Compound; Symmetry; System; Functional; Remark; Electron affinity [eV]; expt.
θ-Al2O3; C2/m; (100) surface, 11.6 Å film; GGA-PBE; -; 2.56; Al2O3 (amorphous): electron affinity 3 eV
monoclinic MoSTe; #8; ultrathin sheet, 2-layer; HSE06@PBE; -; 3.65; -
monoclinic ordered HfSnSe1.5S2.5; #8; ultrathin sheet, 1-layer-thick film; GGA-PBE; doubtful; 6.36; -
GaAl4Sb5; Imm2; (010) surface, 10.9 Å film; rev-vdW-DF2; -; 4.24; -
trigonal Ga5AlN6; #157; (10-10)-oriented surface, 14.3-Å-thick slab; PBEsol+D3(BJ); -; 3.71; -
cubic HgTe (mercury(II) telluride); #216; (110)-oriented surface, 9.2-Å-thick slab; r²SCAN; -; 4.17; HgTe (F-43m): electron affinity 5.5 eV
gallium(III) antimonide-I; -; (110)-oriented surface, 13.0-Å-thick slab; HSE; -; 3.77; electron affinity 4.06 eV (single crystal, (110) face, photoelectric threshold minus gap)
GaN; R-3m; (11-20) surface, 6.3 Å film; LDA; -; 3.96; GaN (P63mc): electron affinity 4.1 eV